DFT results

formula, system, theory, remark, O 1s XPS binding energy shift (initial-state approximation) referenced to the mean of all O sites in the defect-free film [eV], initial-state oxygen 1s core-electron binding energy minus that of the same atom without the defect [eV]
amorphous indium gallium zinc oxide with an atomic ratio of In:Ga:Zn = 2:1:1, "O atom (bonded to 3 In and 1 Zn; 2.94 Å from the defect) at interstitial H (charge +1; as a hydroxyl; nearest metals In at 2.6 Å, Ga at 2.6 Å, In at 2.7 Å, Ga at 2.8 Å and In at 2.8 Å)", r²SCAN, "not checked against measurements; a learned potential made the glass; without the cell's charged background, about 0.2 eV higher per unit of positive charge; with the core hole its sign may differ", -0.06, 0.13
"a-InGaZnO₄ (low density, 5.24 g/cc)", "O atom (bonded to 2 In and 1 Zn; 3.39 Å from the defect) at interstitial H (charge +1; as a hydroxyl; nearest metals Zn at 2.6 Å, Zn at 2.6 Å, In at 2.8 Å, In at 2.9 Å and Ga at 3.2 Å)", r²SCAN, "not checked against measurements; a learned potential made the glass; without the cell's charged background, about 0.2 eV higher per unit of positive charge; with the core hole its sign may differ", -0.73, 0.06
amorphous indium gallium zinc oxide with an atomic ratio of In:Ga:Zn = 2:2:1, "O atom (bonded to 1 In, 2 Ga and 1 Zn; to 2 In and 2 Ga without the defect; 3.42 Å from the defect) at interstitial H (charge +1; as a hydroxyl; nearest metals Zn at 2.4 Å, Zn at 2.6 Å, In at 2.7 Å, In at 2.7 Å and In at 2.8 Å)", r²SCAN, "not checked against measurements; a learned potential made the glass; without the cell's charged background, about 0.2 eV higher per unit of positive charge; with the core hole its sign may differ", 0.41, 0.01
amorphous In-Ga-Zn oxide (In:Ga:Zn = 5:1:6), "O atom (bonded to 3 In and 1 Zn; 3.82 Å from the defect) at interstitial H (charge -1; as H on metal; nearest metals In at 1.8 Å, Zn at 2.2 Å, Zn at 2.5 Å, Zn at 3.2 Å and In at 3.3 Å)", r²SCAN, "not checked against measurements; a learned potential made the glass; usually not the lowest form at this charge; without the cell's charged background, about 0.2 eV higher per unit of positive charge; with the core hole its sign may differ", -0.69, -0.20
am-Ga₂O₃, "O atom (bonded to 3 Ga; 2.79 Å from the defect) at interstitial H (charge +1; as a hydroxyl; nearest metals Ga at 2.4 Å, Ga at 2.5 Å, Ga at 3.0 Å, Ga at 3.3 Å and Ga at 3.4 Å)", r²SCAN, "not checked against measurements; a learned potential made the glass; without the cell's charged background, about 0.2 eV higher per unit of positive charge; with the core hole its sign may differ", -0.31, 0.05
amorphous indium gallium zinc oxide with an atomic ratio of In:Ga:Zn = 4:1:1, "O atom (bonded to 3 In and 1 Ga; 2.70 Å from the defect) at an O vacancy (charge +2; the missing O was bonded to 3 In and 1 Ga; nearest metals In at 2.2 Å, In at 2.4 Å, Ga at 2.6 Å, In at 2.8 Å and In at 3.8 Å)", r²SCAN, "not checked against measurements; a learned potential made the glass; without the cell's charged background, about 0.2 eV higher per unit of positive charge; with the core hole its sign may differ", 0.57, 0.18
amorphous In-Ga-Zn oxide (In:Ga:Zn = 1:3:2), "O atom (bonded to 1 In, 1 Ga and 2 Zn; 3.05 Å from the defect) at interstitial H (charge -1; as H on metal; nearest metals Zn at 1.9 Å, In at 1.9 Å, Ga at 2.6 Å, In at 2.8 Å and Zn at 2.8 Å)", r²SCAN, "not checked against measurements; a learned potential made the glass; usually not the lowest form at this charge; includes a lasting rearrangement of the glass; without the cell's charged background, about 0.2 eV higher per unit of positive charge; with the core hole its sign may differ", 0.08, 0.00
amorphous indium gallium zinc oxide with an atomic ratio of In:Ga:Zn = 1:3:6, "O atom (bonded to 1 In, 1 Ga and 2 Zn; to 1 In, 1 Ga and 1 Zn without the defect; 2.70 Å from the defect) at an O vacancy holding two H (charge 0; as two H on metals; the missing O was bonded to 1 In, 1 Ga and 2 Zn; nearest metals Ga at 1.8 Å, Zn at 1.8 Å, Zn at 2.5 Å, In at 2.9 Å and Zn at 3.5 Å)", r²SCAN, not checked against measurements; a learned potential made the glass; includes a lasting rearrangement of the glass; with the core hole its sign may differ, 0.12, 0.13